Calculations on the reaction Si(CH3)(N(C(CH3)(NCH3))(CH3))* → Me-amd* + SiCH3* on Cu(111) (Me-amd: N,N'-dimethylacetamidinate) with harmonic transition-state theory on RPBE//rev-vdW-DF2 yield a base-10 logarithm of the forward reaction rate constant in s⁻¹ at 200 °C of 6.7, a base-10 logarithm of the forward reaction rate constant in s⁻¹ at 300 °C of 7.7, a base-10 logarithm of the forward reaction rate constant in s⁻¹ at 400 °C of 8.4 and a log10(k_rev/s⁻¹) at 300 °C, per site at unit coverages of 8.0.
Calculations on the surface reaction SiH2Br2(ads) → SiHBr2(ads) + H(ads) on C49-TiSi2(021) with Si termination (lattice parameters a < c < b) with harmonic transition-state theory on rev-vdW-DF2 (remark: this method missed its lab check on barriers; DFT didn't follow the whole path) yield a base-10 logarithm of the forward reaction rate constant in s⁻¹ at 200 °C of 10.4, a base-10 logarithm of the forward reaction rate constant in s⁻¹ at 300 °C of 10.6, a base-10 logarithm of the forward reaction rate constant in s⁻¹ at 400 °C of 10.8, a log10(k_rev/s⁻¹) at 300 °C, per site at unit coverages of 1.9 and a log₁₀ of the surface reaction probability per collision from the gas phase at 300 °C of -2.5.
Calculations on the elementary step CH2CCHCH* + * → CHCHCCH* + H* on Rh(111) with harmonic transition-state theory on RPBE//rev-vdW-DF2 yield a base-10 logarithm of the forward reaction rate constant in s⁻¹ at 200 °C of 7.8, a base-10 logarithm of the forward reaction rate constant in s⁻¹ at 300 °C of 8.7, a base-10 logarithm of the forward reaction rate constant in s⁻¹ at 400 °C of 9.3 and a log10(k_rev/s⁻¹) at 300 °C, per site at unit coverages of 7.8.
With harmonic transition-state theory on rev-vdW-DF2, we obtain for the reaction Ru(acac)2(CO)* → Ru(acac)(CO)* + acac* on Ru/Si-terminated CsCl-type RuSi(110) (acac: acetylacetonate) (remark: this method missed its lab check on barriers) a base-10 logarithm of the forward reaction rate constant in s⁻¹ at 200 °C of 9.0, a base-10 logarithm of the forward reaction rate constant in s⁻¹ at 300 °C of 9.6, a base-10 logarithm of the forward reaction rate constant in s⁻¹ at 400 °C of 10.1 and a log10(k_rev/s⁻¹) at 300 °C, per site at unit coverages of 6.6.